DFT results

O at the Σ5 (310)[001] symmetric tilt grain boundary in fcc Ir, one solute atom per 0.94 nm²; r²SCAN (remark: not checked against measurements); free-surface segregation energy from a substitutional site in bulk Ir (negative if bound) (solute at its most stable site on either fracture surface) -4.26 eV
S at the coincidence interface of Ir(111) with N-terminated TiN(111), one solute atom per 1.02 nm², matched at 16:13 surface cells, rotated by 13.9°, TiN strained by 0.8% and 0.8%; r²SCAN (remark: not checked against measurements; an idealized interface, with no sites tried inside the TiN); free-surface segregation energy from a substitutional site in bulk Ir (negative if bound) (solute on the Ir fracture surface) -4.97 eV